Crystal	Symmetry	Method	Remark	Formation energy referenced to the F-43m phases of ScAuSn and ScAuGe [meV atom⁻¹]
tetragonal SnAu2Sc2Ge	P-4m2	mBEEF	doubtful: it includes the strain energy of another functional's geometry	12.30